DFT results

We ran HSE06 on r2SCAN+rVV10 geometries on Pca2₁ Hf0.5Zr0.5O2 with Ba on 3.12% and W on 3.12% of the cation sites (stress-free, one quasi-random Hf15Zr15BaWO64 cell) (remark: not checked against measurements) and found that its calculated band gap (counting any defect levels) is 3.7 eV.

When Al0.75Sc0.25N (wurtzite), Mg content 2.08% and Si content 2.08% of cation sites (stress-free, one quasi-random Al34Sc12SiMgN48 cell, uniform polarization reversal through the layered hexagonal structure) is calculated with HSE06 on r2SCAN+rVV10 geometries, the calculated band gap (at the transition state) is 3.2 eV.

When MoSe2 multilayer (5 layers, AbA/BcB/AbA/BcB/CaC stacking, bottom to top) (sites lettered from the bottom, anions in capitals) is calculated with optB86b-vdW (remark: not checked against measurements), the calculated band gap is 0.9 eV.

We ran HSE06 on r2SCAN+rVV10 geometries on Pca2₁ ZrO2 with 6.25% V on cation sites and 3.12% N on anion sites (stress-free, one quasi-random Zr30V2O62N2 cell, uniform polarization reversal with the polar and spacer layers swapping roles) and found that its calculated band gap (at the transition state) is 3.9 eV.

When (Ca, W) co-doped monoclinic HfO2 (P21/c) with 3.12% Ca and 3.12% W on the cation sites (stress-free, one quasi-random Hf30CaWO64 cell) is calculated with HSE06 on r2SCAN+rVV10 geometries (remark: not checked against measurements), the calculated band gap (counting any defect levels) is 3.7 eV.

We ran HSE06 on r2SCAN+rVV10 geometries on Hf0.5Zr0.5O2 in the polar orthorhombic Pca2_1 structure with La replacing 6.25% of the cations and O vacancies on 1.56% (compensating) and 3.12% (uncompensated) of the O sites (stress-free, one quasi-random Hf15Zr15La2O61 cell, uniform polarization reversal with oxygen crossing the cation planes, through Pbcm) and found that its calculated band gap (at the transition state) is 1.4 eV.

When cubic zinc-blende BeO with 33.3% of the cations substituted by Zn (stress-free, one quasi-random Be32Zn16O48 cell) is calculated with DFT (r2SCAN) (remark: the same calculation in HSE06 missed its lab check), the calculated band gap (counting any defect levels) is 3.9 eV.